Calculated properties

crystal, symmetry, system, theory, remark, result, experiment
Al1 B1 N2, P-6m2, -, DFT-LDA, -, cell volume per atom 10.9 Å³ per atom, -
cubic antiperovskite Ca₃NSb, -, -, PET-OMAD-S+D3(BJ) (machine-learned potential), -, highest phonon frequency at q = 0 for the cell used in the calculation 467.2 cm⁻¹, -
C2 Nb1 Si1, R3m, "neutral niobium vacancy, supercell of 28 atoms", DFT (PBE), -, average nearest-neighbor outward relaxation at the defect site 0.096 Å; maximum atomic displacement in the host lattice 0.108 Å, -
Mo1 S4 W1, -, freestanding sheet, DFT-LDA, doubtful: it includes the strain energy of another functional's geometry, heat of formation -1.02 eV/atom, -
Ge1 Si1 Sn2(11-20) surface, R3m, H-terminated 6.4 Å slab, DFT-LDA, -, E_vac − E_VBM 4.62 eV, -
Mg1 S1 Se1 Zn1, P3m1, -, DFT (PBEsol), -, ⟨ε_∞⟩ 5.530; mean long-wavelength refractive index 2.352, -
Ge1 Ni2(10-10) surface, P6₃/mmc, 10.3 Å slab, DFT-LDA, -, density of states within about 0.2 eV of the Fermi energy 0.639 states/eV per atom, -
Ag1 P2, P2₁/c, -, HSE06@PBE, -, computed minimum direct band gap 1.342 eV, -
alpha-PbO2-type ZnF₂, -, -, r2SCAN meta-GGA, -, lattice parameter a 4.673 Å; lattice constant b 5.660 Å; cell length c 5.139 Å, -
Sn1 Te2 Zn1, R3m, -, PBE+D3(BJ), -, heat of formation -0.20 eV/atom, -
Ge1 Mg2 N4 Si1, Pc, "neutral germanium-on-silicon antisite, vs. pure elements, 32 atoms/cell", MACE-MPA-0+D3(BJ) (machine-learned potential), -, E_form 2.58 eV, -
Al1 Ga1 Hf5 N2 Zr1, Cm, -, PET-MAD-S 1.6 (machine-learned potential), -, cell volume per atom 16.6 Å³ per atom, -
C1 N1 Nb2(010) surface, Pmmn, 6.6 Å slab, DFT (PBEsol), -, workfunction 3.39 eV, -
diamond cubic Si, Fd-3m, "(111) surface, 15.8 Å film, hydrogen-capped", DFT (PBE), -, E_vac − E_VBM 4.75 eV, -
As2 Bi1 Mg6 Sb1, Fmm2, -, DFT (PBE), -, cell volume per atom 27.4 Å³ per atom, -
K2NiF4-type Ba₂PbO₄(001) surface, -, 6.6 Å slab, DFT (PBEsol), -, electron affinity 2.22 eV, -
Mg1 O6 V2(110) surface, C2/m, 13.0 Å slab, DFT (PBEsol), -, mean nearest-neighbour distance 1.725 Å; geometric slab thickness excluding atomic radii 12.24 Å; minimum atomic pair distance r_min 1.631 Å, -
Cr1 P1 Ti1, P-62m, "arsenic-on-phosphorus substitution (6-fold site), 11.1% As doping", DFT-LDA, -, density of states within about 0.4 eV of the Fermi energy 0.609 states/eV per atom, -
Bi1 Ge2 Sb1 Te5, Cm, -, DFT (PBEsol), -, cell volume per atom 30.5 Å³ per atom, -
S2 Se2 Sn1 Zr1, Cm, "freestanding sheet, 1 monolayer", DFT-LDA, -, computed VBM–CBM gap 0.00 eV, -
Al1 In1 N5 Sc3, Imm2, -, HSE06 hybrid DFT, -, computed VBM–CBM gap 1.96 eV, -
low quartz (SiO₂), -, "(0001) facet, 5.5 Å slab", WC, -, E_vac − E_VBM 8.33 eV, SiO2 (amorphous): ionisation energy = 9.4 eV
S1 Se1 Ta1, P6₃mc, "freestanding sheet, layer count 2", PBE+D3(BJ), -, mean nearest-neighbour distance 2.512 Å; vertical height h between the lowest and highest atoms 9.303 Å; mean spacing of neighbouring layers 6.051 Å, -
Cd1 Pt2 Zn1(110) surface, P4/mmm, 8.2 Å slab, DFT (PBEsol), -, γ_surf 1.61 J/m^2, -
Pt2 S1 Se3, Cm, -, DFT (PBEsol), -, density of states within about 0.4 eV of the Fermi energy 0.238 states/eV per atom, -
BiSbSeTe2, R3m, "As substituting for Se, 1 in 7", PBE+D3(BJ), -, substitutional energy 1.21 eV, -
Mn2GaSi, Pmn21, -, DFT-LDA, -, magnetization M 0.97 μB/atom, -
ZB GaAs, -, -, HSE06 hybrid DFT, -, computed largest energy gap near the Fermi level 1.361 eV; computed E_gap (HOMO-LUMO) 1.361 eV, band gap = 1.4 eV (zincblende)
Al3 In1(110) surface, Pmmm, 7.2 Å slab, DFT-LDA, doubtful, density of states within about 0.2 eV of the Fermi energy 0.493 states/eV per atom, -
Mo1 Si2 Ti1, Pmn2₁, -, DFT (PBEsol), -, density of states within about 0.2 eV of the Fermi energy 0.513 states/eV per atom, -
Se2 Te2 Ti1 Zr1, -, "iodine-on-selenium substitution (next to 2 Ti and 1 Zr) in a sheet, 25% I doping", rSCAN, doubtful, workfunction 4.78 eV, -
Cl1 Ge1 P1 Sn1(11-20) surface, R3m, 7.8 Å slab, DFT (PBE), doubtful: it includes the strain energy of another functional's geometry, γ_surf 0.20 J/m^2, -